Calculated properties

ordered PbS0.8Se0.2 in No. 12, neutral sulfur-on-lead antisite (SPb) (next to 4 S and 2 Se), 30-atom cell, from the pure elements / DFT-PBE (remark: doubtful) / E_f 2.32 eV
PbCdSeTe in No. 160, (11-20) surface, 6.4 Å film / DFT-PBEsol / theoretical minimum vertical band gap 1.757 eV
ordered CdS0.5Se0.5 in No. 156, neutral cadmium vacancy (VCd) (next to 3 S and 1 Se), 36-atom cell, from the pure elements / MACE-MPA-0 (machine-learned potential) / E_f 2.24 eV
FePdSi4 in R-3m, neutral Fe vacancy, 24-atom cell, from the pure elements / DFT-r2SCAN / E_f 1.32 eV